Q: What does vdW-DF-cx give for rhombohedral Sb$_2$Se$_3$?
A: The Hill-averaged shear modulus G$_H$ is 24.44 GPa, the isotropic Young's modulus in the Voigt–Reuss–Hill (VRH) scheme is 59.62 GPa, the elastic constant C$_{11}$ is 89.71 GPa, the elastic constant C$_{12}$ is 22.31 GPa, the elastic constant C$_{13}$ is 21.60 GPa and the elastic constant C$_{33}$ is 37.13 GPa.

Q: What does PET-OMat-S+D3(BJ) (machine-learned potential) give for Cs$_4$MnAs$_2$Cl$_{12}$ (space group R-3m, rhombohedral)?
A: The Hill-averaged shear modulus G$_H$ is 10.13 GPa, the isotropic Young's modulus in the Voigt–Reuss–Hill (VRH) scheme is 25.27 GPa, the elastic constant C$_{11}$ is 30.49 GPa, the elastic constant C$_{12}$ is 9.82 GPa, the elastic constant C$_{13}$ is 8.97 GPa and the elastic constant C$_{33}$ is 33.32 GPa.

Q: What does optB88-vdW give for CdI2-type HfSe$_2$?
A: The Hill-averaged shear modulus G$_H$ is 24.92 GPa, the isotropic Young's modulus in the Voigt–Reuss–Hill (VRH) scheme is 61.43 GPa, the elastic constant C$_{11}$ is 120.6 GPa, the elastic constant C$_{12}$ is 25.58 GPa and the elastic constant C$_{13}$ is 12.27 GPa.

Q: What does PET-OMat-S (machine-learned potential) give for CoCu (space group R-3m, rhombohedral)?
A: The Hill-averaged shear modulus G$_H$ is 70.31 GPa, the isotropic Young's modulus in the Voigt–Reuss–Hill (VRH) scheme is 185.2 GPa, the energy relative to the P-6m2 phase is -12.72 meV per atom, the Poisson's ratio ν$_H$ in the Hill approximation is 0.317, the polycrystalline longitudinal elastic wave velocity v$_l$ is 5.405 km/s and the shear sound speed (polycrystalline) is 2.796 km/s.

Q: What does rVV10 give for WMoS$_2$Te$_2$ (space group P-6m2, hexagonal) (remark: doubtful)?
A: The Hill-averaged shear modulus G$_H$ is 32.53 GPa, the isotropic Young's modulus in the Voigt–Reuss–Hill (VRH) scheme is 80.13 GPa, the elastic constant C$_{11}$ is 165.2 GPa, the elastic constant C$_{12}$ is 40.57 GPa, the elastic constant C$_{13}$ is 13.48 GPa and the elastic constant C$_{33}$ is 54.78 GPa.

Task: estimate the MACE-MPA-0 (machine-learned potential) result for Ba$_2$LaAg$_5$Se$_6$ (space group C2/m, monoclinic).
Answer: Hill-averaged shear modulus G$_H$ 18.07 GPa and isotropic Young's modulus in the Voigt–Reuss–Hill (VRH) scheme 47.43 GPa

Task: estimate the PET-OMAD-S+D3(BJ) (machine-learned potential) result for Y$_2$Ga$_3$Al$_2$N$_7$ (space group R3m, rhombohedral).
Answer: Hill-averaged shear modulus G$_H$ 115.2 GPa, isotropic Young's modulus in the Voigt–Reuss–Hill (VRH) scheme 292.1 GPa, elastic constant C$_{11}$ 404.8 GPa, elastic constant C$_{12}$ 146.4 GPa, elastic constant C$_{13}$ 81.64 GPa and elastic constant C$_{33}$ 459.5 GPa

Q: What does SevenNet-0 (machine-learned potential) give for Nd$_2$ZnO$_4$ (space group I4/mmm, tetragonal)?
A: The Hill-averaged shear modulus G$_H$ is 50.18 GPa, the isotropic Young's modulus in the Voigt–Reuss–Hill (VRH) scheme is 133.3 GPa, the elastic constant C$_{11}$ is 227.2 GPa, the elastic constant C$_{12}$ is 162.1 GPa, the elastic constant C$_{13}$ is 53.66 GPa and the elastic constant C$_{33}$ is 200.2 GPa.

Q: What does PET-OMAD-S (machine-learned potential) give for HfNbB$_2$ (space group Pmn2$_1$, orthorhombic)?
A: The Hill-averaged shear modulus G$_H$ is 156.1 GPa and the isotropic Young's modulus in the Voigt–Reuss–Hill (VRH) scheme is 373.1 GPa.

Q: What does SevenNet-0 (machine-learned potential) give for fcc Cu?
A: The Hill-averaged shear modulus G$_H$ is 37.86 GPa, the isotropic Young's modulus in the Voigt–Reuss–Hill (VRH) scheme is 104.4 GPa, the elastic constant C$_{11}$ is 175.8 GPa, the elastic constant C$_{12}$ is 126.6 GPa, the elastic constant C$_{44}$ is 50.50 GPa and the Poisson's ratio ν$_H$ in the Hill approximation is 0.378.
In the lab, it shows a shear modulus of 47 GPa (298 K), a Young's modulus of 130 GPa (fcc), a C11 of 168.3 GPa (single crystal, 298 K), a C12 of 121.4 GPa (A1, single crystal, 298 K, adiabatic), a C44 of 75.3 GPa (fcc) and a Poisson's ratio of 0.34 (fcc, 293 K).

Q: What does LDA give for β-HgS (space group F-43m, cubic) (lattice parameters set to CdS values)?
A: The Hill-averaged shear modulus G$_H$ is 11.51 GPa, the isotropic Young's modulus in the Voigt–Reuss–Hill (VRH) scheme is 33.02 GPa, the elastic constant C$_{11}$ is 91.47 GPa, the elastic constant C$_{44}$ is 18.32 GPa, the shear sound speed (polycrystalline) is 1.196 km/s and the Debye temperature from elastic wave velocities is 140.4 K.
Experimentally, unstrained HgS (cinnabar, P3121) has a transverse speed of sound of 1.27 km/s. Experimentally, unstrained HgS (cubic, F-43m) has a C11 of 81.3 GPa. Experimentally, unstrained HgS (phase not stated) has a Debye temperature of 152 K (calorimetric, extrapolated to 0 K). Experimentally, unstrained HgS (β, F-43m) has a C44 of 26.4 GPa (300 K).

Task: estimate the PET-OMat-S (machine-learned potential) result for Hf$_2$Ge$_2$PI (space group P4mm, tetragonal).
Answer: Hill-averaged shear modulus G$_H$ 46.75 GPa, isotropic Young's modulus in the Voigt–Reuss–Hill (VRH) scheme 117.7 GPa, elastic constant C$_{11}$ 180.0 GPa, elastic constant C$_{12}$ 61.87 GPa, elastic constant C$_{13}$ 66.07 GPa and elastic constant C$_{33}$ 72.47 GPa